Simulation summary

compound	symmetry	system	functional	vacuum work function [eV]
Mo2GaC MAX phase	P63/mmc	(10-10) surface, 10.5 Å film	HSE06	3.92
GaHfSc₂	P4/mmm	(110) slab, 9.0 Å thin film	PBEsol+SOC	3.74